NaY(BH4)4 (space group C2221); r²SCAN (remark: signs depend on the cell's orientation); second-harmonic coefficient (d14): 0.03 pm/V
Y6MgSi2S14 (space group P3); r²SCAN (remark: signs depend on the cell's orientation); second-harmonic coefficient (d33): -3.86 pm/V; second-harmonic coefficient (d22): -0.23 pm/V; second-harmonic coefficient (d11): -0.20 pm/V; second-harmonic coefficient (d31): -0.18 pm/V
HfCaLi2F8 (space group I-4, tetragonal); r²SCAN (remark: signs depend on the cell's orientation); second-harmonic coefficient (d31): -0.16 pm/V; second-harmonic coefficient (d14): -0.06 pm/V
Ti3Zr2Pb5O15 (space group Pmm2, orthorhombic); r²SCAN (remark: signs depend on the cell's orientation); second-harmonic coefficient (d31): -14.2 pm/V; second-harmonic coefficient (d32): -12.9 pm/V; second-harmonic coefficient (d33): 0.68 pm/V
ScGeNbO6 (space group P42nm, tetragonal); r²SCAN (remark: signs depend on the cell's orientation); second-harmonic coefficient (d33): -7.28 pm/V; second-harmonic coefficient (d31): -2.02 pm/V
Ag3NSeO3 (space group R3c, rhombohedral); r²SCAN (remark: signs depend on the cell's orientation); second-harmonic coefficient (d22): 14.3 pm/V; second-harmonic coefficient (d31): -5.82 pm/V; second-harmonic coefficient (d33): -3.08 pm/V
TeSe2 (space group C2, monoclinic); r²SCAN (remark: signs depend on the cell's orientation); second-harmonic coefficient (d22): 384 pm/V; second-harmonic coefficient (d16): -321 pm/V; second-harmonic coefficient (d14): -77.5 pm/V; second-harmonic coefficient (d23): 29.9 pm/V
beta-Li3PO4; r²SCAN (remark: signs depend on the cell's orientation); second-harmonic coefficient (d33): -0.25 pm/V; second-harmonic coefficient (d32): -0.15 pm/V; second-harmonic coefficient (d31): -0.06 pm/V